HSE06 run on zincblende AsGa in F-43m, #216, Ga(As)-N(As), charge -1, spin 1/2, about C1 symmetry, nucleus: Ga with 4 Ga at 2.38 to 2.50 Å, part of the defect and with the most spin finished: Voronoi spin population of the atom = 0.242 electrons, PAW-sphere p spin population of the atom = 0.203 electrons, d-projected spin magnetization within the atom's PAW sphere = 0.015 electrons
r2SCAN+rVV10 with HSE06 band edges run on AlSb in F-43m, Pd on Al's site (remark: spin-orbit coupling matters here, and is left out; less sure for a partly filled d or f shell) finished: (-/0) defect level above the top of the valence band = 0.78 eV, (-/0) defect level below the bottom of the conduction band = 0.97 eV, (2-/-) defect level above the top of the valence band = 1.24 eV, (2-/-) defect level below the bottom of the conduction band = 0.52 eV
r²SCAN run on zincblende InP in F-43m, #216, Bi(In) defect, total magnetic moment 0 μB for q = +2 and 1 μB for q = +1 (remark: such barriers missed their lab check, and real ones can be far lower) finished: Marcus barrier height for electron trapping at the defect with charge +2 = 1.05 eV, classical hole capture barrier at charge +1 from the configuration coordinate diagram = 0.03 eV, hole capture barrier from Marcus theory (initial charge state +1) = 0.03 eV
HSE06 ΔSCF on r2SCAN geometries run on HfSiO4 in I41/amd, vacancy of Hf next to interstitial H, charge -1, atom: Hf with 7 O at 1.97 to 2.22 Å, 3.6 Å from the defect (remark: such values missed their lab check, which had only other elements; the frozen core may make Hf's shifts 10 to 20% too large) finished: Hf 4f BE shift vs. pristine crystal = -0.49 eV